Simulation summary

harmonic transition-state theory on rev-vdW-DF2 predicts that the decomposition step of surface-bound cyclic CH₂CH₂CH₂CH₂CH to cyclic CH₂CH₂CH₂CHCH plus adsorbed H on Ir(100) (remark: this method missed its lab check on barriers) has a log10 of the forward rate coefficient in s⁻¹ at 200 °C of 11.2, a log10 of the forward rate coefficient in s⁻¹ at 300 °C of 11.5, a log10 of the forward rate coefficient in s⁻¹ at 400 °C of 11.7 and a common logarithm of the rate constant of the back reaction in s⁻¹ per site, at 300 °C and unit coverages of 4.8.

ωB97M-V/SMD//B3LYP-D4 gives the second transition state in the aqueous cleavage of the Si-O bond of Si(OH)2F-OH by HF2⁻ with NH4⁺ (3 further explicit waters, etchant at 1 mol/L, its parts already together, associative path; at this point: H transfer) a Wiberg bond index of the Si–O bond to the leaving group of 0.60, a central Si atomic charge (IAO) of 1.97 e and an IAO charge on the leaving O of -0.79 e.

r2SCAN-D4//ωB97X-D3(BJ) gives the gas-phase dissociation SiF3(iPr-amd) → SiF3 + iPr-amd (iPr-amd: N,N'-diisopropylacetamidinato) (remark: not checked against measurements) a ΔE_diss(0 K) of 4.47 eV.

harmonic transition-state theory on r2SCAN+rVV10//rev-vdW-DF2 gives chlorine transfer to the surface (RuCl₂(CO)₃* → RuCl(CO)₃* + Cl*) on Al-terminated RuAl(100) with an initial Al adatom density of 14.9 nm⁻² (1.07 nm² cell) (remark: the same calculation in rev-vdW-DF2 missed its lab check on clean surfaces' barriers; the layer is metastable; a lower path, on which other bonds change too, may exist; may be too fast, as any rise to the separated fragments isn't counted) a log10 of the fraction of gas-phase collisions with the surface that lead to reaction at 300 °C of 0.0.

optB88-vdW//rev-vdW-DF2 predicts that CH2OH adsorbed on Mo(110) precovered with 5.3 Cl per nm² (1.12 nm² cell) (remark: the same calculation in rev-vdW-DF2 missed its lab check on clean surfaces; the layer rearranges into a higher form than its reference, and a lower one may exist) has a formation energy (gas-phase references: CH₄, H₂O, H₂) of 1.05 eV and an E_ads − E_ads(clean surface), positive if weaker of 0.57 eV.

r2SCAN gives an O atom (neighbours Ga at 1.88 Å (which has 5 O), Ga at 1.91 Å (4 O), Ga at 2.00 Å (4 O); 2.5 Å from the defect) at interstitial H (charge -1; as H on metal; nearest metals Ga at 1.6 Å, Ga at 2.3 Å, Ga at 2.4 Å, Ga at 2.8 Å and Ga at 3.0 Å) in amorphous In-Ga oxide (In:Ga = 1:5) (remark: not checked against measurements; a learned potential made the glass; usually not the lowest form at this charge; without the cell's charged background, about 0.2 eV higher per unit of positive charge; with the core hole its sign may differ) an O 1s XPS binding energy shift (initial-state approximation) referenced to the mean of all O sites in the defect-free film of -0.43 eV and an initial-state O 1s core-level binding energy shift relative to the same atom in the defect-free structure of -0.62 eV.

r2SCAN gives a Zn atom (bonded to 3 O and 1 H; to 4 O without the defect; 1.90 Å from the defect) at interstitial H (charge -1; as H on metal; nearest metals Ga at 1.6 Å, Zn at 1.9 Å, Ga at 3.0 Å, Ga at 3.3 Å and Ga at 3.6 Å) in Ga-Zn-O in the amorphous phase (Ga:Zn at. ratio 2:1) (remark: such values missed their lab check; a learned potential made the glass; usually not the lowest form at this charge; includes a lasting rearrangement of the glass) a ⁶⁷Zn NMR quadrupolar coupling parameter C_Q of 35.4 MHz and a η_Q of 0.69.

r2SCAN gives N on O's site near the interface of amorphous Al2O3 on amorphous InGaZnO4 (5.2 Å into the amorphous Al2O3 from interface 2, at a site bonded to 3 Al) (remark: one site in one model; includes a wider rearrangement of the stack; not converged with the cell's size; an unsure charge correction; the same calculation in HSE06 missed its lab check) an effective Hubbard correlation energy U of the defect at charge +2 of 0.28 eV.

r2SCAN+rVV10//rev-vdW-DF2 predicts that the reaction Al(N(CH3)2)(acac)* → Al(N(CH3)2)* + acac* on Al-terminated NiAl(100) (acac: acetylacetonate) (remark: this method puts whole depositions too far uphill) has a reaction energy at infinite separation of the adsorbed species of 0.15 eV.

r2SCAN+rVV10 with HSE06 band edges predicts that the arsenic interstitial in Bi₃SbTe₆ [R-3m, No. 166] (an ordered alloy, in the growth that favours it most, with chemical potentials relative to the elements of 0 eV for As) (remark: a lower state may be missing; the defect may not keep this charge in a larger cell; not checked against measurements) has a formation energy at the VBM for charge state +5 of 1.41 eV and a formation energy at the VBM for charge state +4 of 1.04 eV.

r2SCAN+rVV10 predicts that a substrate-free HfO₂ film with a thickness of 8 cation layers, cut parallel to the (101) plane of the polar Pca21 crystal (polar axis c, with 1 NH3 taken up on each face per 36 Å² cell) (remark: not checked against measurements; the bare film is only metastable; it may have no barrier to the lower form; sensitive to the arrangement of H; only metastable) has an ionization potential change ΔI compared with the bare slab (bulk valence band top to vacuum level, both faces averaged) of -0.22 eV.

r2SCAN+rVV10 gives a (001)-oriented LaNiO₃/P4mm-KNbO₃/LaNiO₃ heterostructure with LaO-terminated electrodes under short-circuit boundary conditions (17 cation planes thick, ending in NbO2, cubic perovskite LaNiO3 strained to fit the film, started as one domain, polarity named as it started, planes counted from the interface that the polarization points away from) (remark: not checked against measurements; the film split into two opposed domains, so its polarization and field are only means) a layer-averaged cation Bader charge (cation layer 13) of 2.82 e, a layer-averaged cation Bader charge (cation layer 14) of 0.83 e, a layer-averaged cation Bader charge (cation layer 15) of 2.84 e, a layer-averaged cation Bader charge (cation layer 16) of 0.83 e and a layer-averaged cation Bader charge (cation layer 17) of 2.78 e.

r2SCAN + harmonic transition-state theory predicts that Clᵢ diffusion in MoN [Pnma, No. 62] (at rest Cl takes a site of N and pushes that atom out, in the fastest direction, along [010], under 1 bar each of HCl and H2, as if the solution stayed dilute and no compound formed) (remark: not checked against measurements; the defect's cell may have distorted, which slightly raises its energy; the small cell strains the interstitial, raising its energy; the small cell strains the saddle, raising its energy; an unconverged hop may be higher; a lower path may have been missed) has a log10 P (permeability in atoms/m/s, T = 100 °C) of -141.1, a log10 P (permeability in atoms/m/s, T = 400 °C) of -70.8 and a log10 P (permeability in atoms/m/s, T = 800 °C) of -38.1.

HSE06 on r2SCAN geometries gives an In atom (bonded to 5 O; to 6 O without the defect; 2.77 Å from the defect) at interstitial H (charge +1; as a hydroxyl; nearest metals In at 2.3 Å, In at 2.5 Å, In at 2.8 Å, In at 2.8 Å and In at 2.8 Å) in In-Ga-O in the amorphous phase (In:Ga at. ratio 2:1) (remark: such values missed their lab check, which had only other elements; a learned potential made the glass) a ¹¹⁵In C_Q of -301 MHz.

PBEsol gives Sc,W:HfO₂, orthorhombic Pbcn, 12.5% Sc + 6.25% W on cation sites (stress-free, one quasi-random Hf26Sc4W2O64 cell) (remark: not checked against measurements) an energy relative to the polar o-phase (Pca2_1) of 30.1 meV per formula unit.

RPBE//r2SCAN+rVV10 gives the removal of one surface atom as H2O(g) on hexagonal La₂O₃(0001) dosed from the pristine state to 5.8 adsorbed HCl per nm² (1.20 nm² cell) (remark: not checked against measurements; a rebuilt layer, which a real surface needn't reach; an upper bound) a lowest removal energy found among the sites, with any ligands supplied by the surface of 0.63 eV.